Computed values

Task: estimate the r²SCAN+SOC result for the (110) surface of Pd3In2Sb (Cmcm) (12.2 Å film).
Answer: E$_{vac}$ − E$_F$ 4.46 eV

Task: estimate the r2SCAN meta-GGA result for a (110)-oriented surface of TiNb$_2$Cu intermetallic (#99) (6.9-Å-thick slab).
Answer: E$_{vac}$ − E$_F$ 4.37 eV

Q: What does MS1 give for ScAsTe(010) surface (#62) (3.9-Å-thick slab)?
A: The E$_{vac}$ − E$_F$ is 4.72 eV.

Q: What does optB88-vdW give for a zirconium-on-hafnium substitution (Zr$_\text{Hf}$) (site 2 of 4) in Hf$_4$S$_3$Se$_4$Te (#156) (1 out of 12)?
A: The N(E) within ~0.4 eV of E$_F$ is 0.200 states/eV per atom.

Q: What does r2SCAN meta-GGA give for CdHg2Se2Te (Cm)?
A: The lattice parameter a is 7.709 Å, the lattice parameter b is 13.34 Å and the c-axis lattice parameter is 7.305 Å.

Q: What does rev-vdW-DF2 give for a neutral vacancy on the palladium sublattice (V$_\text{Pd}$) (site 3 of 3) in Ca$_4$RhPd$_3$ intermetallic (#123) (supercell of 32 atoms)?
A: The N(E) within ~0.4 eV of E$_F$ is 0.407 states/eV per atom.

Task: estimate the MS-PBEl result for Ga$_{14}$Se$_7$Bi$_2$Te$_{12}$ (#1) (dopants far apart) (remark: doubtful: it includes the strain energy of another functional's geometry).
Answer: pair interaction energy E$_{int}$ (negative values indicate attraction) -0.146 eV

Q: What does SCAN+rVV10 give for K$_3$OBr (#127)?
A: The calculated VBM–CBM gap is 1.24 eV.

Q: What does DFT-LDA give for a neutral As vacancy (site 7 of 8) in InGa3Al4As8 (Pm) (64-atom cell) (remark: doubtful: the moment doesn't fit the electron count, so bands are partly filled on this k-mesh)?
A: The calculated largest energy gap near the Fermi level is 0.506 eV and the calculated HOMO-LUMO energy gap ΔE$_{HL}$ is 0.000 eV.

Q: What does r2SCAN meta-GGA give for In7P2Sb5 (Cm)?
A: The lattice parameter a is 7.805 Å, the lattice parameter b is 4.503 Å and the c-axis lattice parameter is 25.96 Å.

Task: estimate the AM05 result for Ag$_2$La$_4$HgSn intermetallic (#47).
Answer: N(E) within ~0.4 eV of E$_F$ 0.930 states/eV per atom

Q: What does DFT (PBEsol) give for a (110)-oriented surface of Ti$_3$Ru intermetallic (#123) (4.3-Å-thick slab)?
A: The E$_{vac}$ − E$_F$ is 4.18 eV.

Q: What does r2SCAN meta-GGA give for a neutral vacancy on the chromium sublattice (V$_\text{Cr}$) in manganese chromium iron oxide (Mn$_2$Cr$_3$FeO$_8$) (#166) (supercell of 28 atoms)?
A: The avg. 1NN radial relaxation around the defect (+ outward, − inward) is 0.192 Å and the maximum host-atom displacement is 0.303 Å.

Task: estimate the HSE06 hybrid DFT result for MnNi$_2$Al$_4$ intermetallic (#166).
Answer: N(E) within ~0.4 eV of E$_F$ 0.226 states/eV per atom, spin polarization near E$_F$ 22.12 % and maximum spin magnetic moment on a single atom 3.697 μ_B

Task: estimate the DFT (PBEsol) result for AgCuIn$_2$Te$_3$S (#8).
Answer: average volume per atom 28.7 Å3/atom

Q: What does PET-MAD-S 1.6 (machine-learned potential) give for a carbon-on-silicon substitution (C$_\text{Si}$) (site 1 of 7) in Sn$_4$Ge$_5$Si$_7$ (#8) (1 out of 14)?
A: The substitution energy is 2.12 eV.

Q: What does HSE06+D3 give for HfSn2S2Se4 (C2/m)?
A: The avg. interlayer spacing is 6.326 Å.

Task: estimate the DFT (PBEsol) result for Ba$_3$SrCd$_4$Sb$_4$Br$_4$ (#6).
Answer: heat of formation -1.19 eV per atom

Task: estimate the r2SCAN meta-GGA result for a thin film exposing the (110) face of VRu intermetallic (~13 Å thick).
Answer: N(E) within ~0.2 eV of E$_F$ 1.251 states/eV per atom

Q: What does r2SCAN meta-GGA give for VGa$_4$ intermetallic (#229)?
A: The average volume per atom is 19.1 Å3/atom.

Task: estimate the HSE06 hybrid DFT result for Pd substituting for Pt (next to 12 Pt) in Pt7Sn (Fm-3m) (1 in 28).
Answer: N(E) within ~0.4 eV of E$_F$ 0.761 states/eV per atom

Q: What does PET-OMat-S (machine-learned potential) give for a neutral vacancy on the selenium sublattice (V$_\text{Se}$) in gallium selenide (Ga$_3$Se$_4$) (#215) (Se-rich case, periodic cell with 28 atoms)?
A: The defect formation enthalpy ΔH$_f$ is -0.26 eV.

Task: estimate the mBJ result for a magnesium-on-hafnium substitution (Mg$_\text{Hf}$) in ferroelectric orthorhombic hafnium(IV) oxide (1 out of 8).
Answer: total spin magnetic moment of the cell 2 μ_B and maximum spin magnetic moment on a single atom 0.755 μ_B

Task: estimate the r²SCAN+D3(BJ) result for a neutral vacancy on the tellurium sublattice (V$_\text{Te}$) in ZrSnS$_2$Te$_2$ (#164) (supercell of 24 atoms).
Answer: avg. 1NN radial relaxation around the defect (+ outward, − inward) -0.090 Å and maximum host-atom displacement 0.615 Å

Q: What does r2SCAN meta-GGA give for AlSnS2 (R-3m)?
A: The heat of formation is -0.86 eV per atom.

Task: estimate the PBEsol+DMFT result for the (10-10) surface of AuCrTe2 (R-3m) (4.6 Å film).
Answer: largest local d moment surviving at long times in the paramagnet 4.558 μ_B and largest instantaneous d-electron local moment 4.612 μ_B

Task: estimate the r²SCAN+D3(BJ) result for a nanosheet of AsP$_5$ (#8) (1-layer-thick film).
Answer: heat of formation 0.14 eV per atom

Q: What does r²SCAN+D3(BJ) give for neutral antimony on the yttrium site (Sb$_\text{Y}$) (next to 1 Ge, 2 Sb and 3 Se) in Y$_6$Ge$_2$SbSe$_3$ (#2) (supercell size: 36 atoms, reference: pure elements)?
A: The defect formation enthalpy ΔH$_f$ is 3.56 eV.

Q: What does HSE06 hybrid DFT give for the (010) surface of W2NiB2 (Immm) (4.5 Å film) (remark: doubtful)?
A: The calculated smallest direct gap is 0.686 eV.

Q: What does r2SCAN meta-GGA give for a (110)-oriented surface of Zr$_3$Co$_2$Cu intermetallic (#123) (9.0-Å-thick slab)?
A: The E$_{vac}$ − E$_F$ is 3.76 eV.

Q: What does HSE06 hybrid DFT give for a (110)-oriented surface of AgZn$_4$ intermetallic (#87) (4.3-Å-thick slab) (remark: doubtful: it includes the strain energy of another functional's geometry)?
A: The E$_{surf}$ is 0.97 J m⁻².

Task: estimate the r2SCAN meta-GGA result for a titanium-on-niobium substitution (Ti$_\text{Nb}$) in niobium manganese germanide (Nb$_2$Mn$_3$Ge) (#194) (1 out of 12) (remark: doubtful).
Answer: N(E) within ~0.4 eV of E$_F$ 0.832 states/eV per atom, spin polarization near E$_F$ -2.30 %, total spin magnetic moment of the cell 28.04 μ_B and maximum spin magnetic moment on a single atom 2.429 μ_B